First-principles data

| formula | space group | system | theory | calculated energy band gap [eV] |
|---|---|---|---|---|
| Hf3GaN2 | Immm | - | HISS+SOC | 0.00 |
| Co3InN | Pm-3m | - | LDA (VWN) | 0.00 |
| Ti3C2 | R-3m, rhombohedral | - | HISS+SOC | 0.00 |
| Al4P3Sb | Amm2 | -3.6% uniaxial strain along [100], other dimensions held | DFT (PBEsol) | 0.00 |
| AuSrF5 | P-1, triclinic | - | GW (G0W0 from HSE06) | 7.26 |
| CoAlGe | P4/nmm | +1% biaxial strain in the (110) plane | DFT (PBEsol) | 0.00 |
| YInNa2IBr5 | P1, triclinic | - | r2SCANh | 3.98 |
| AgBa2P | R3m, rhombohedral | - | DFT (r2SCAN) | 1.01 |
| magnesium cyanamide | R-3m, rhombohedral | +2% biaxial strain parallel to (11-20), zero out-of-plane strain | DFT (r2SCAN) | 4.11 |
| Cs2LiInCl6 | P-3m1 | - | HSEsol | 4.94 |
| Na2MgC2O6 | R-3m | - | PBEsol0 | 6.20 |
| MgHgSe2 | Pmc21, orthorhombic | +2.4% (001) biaxial strain | r2SCAN0 | 2.37 |
| Sn3HfS3Se5 | P3m1, trigonal | - | rVV10 | 0.41 |
| ScTi5 | P-62m | - | HSE03 | 0.00 |
| SnIn2ZnN4 | I-4, tetragonal | +6.75% [100]/[001] shear strain | r2SCAN+rVV10 | 0.00 |
| Al2Ga3N4P | R3m, rhombohedral | +1% biaxial strain parallel to (10-10), zero out-of-plane strain | optB88-vdW | 0.00 |